DFT results

[PET-OMat-S (machine-learned potential)] NiPt3O8 in P-3m1 (remark: doubtful: it includes the strain energy of another functional's geometry): energy relative to the composition-weighted average of NiO2 and PtO2 in their P-3m1 forms = 3.698 meV/atom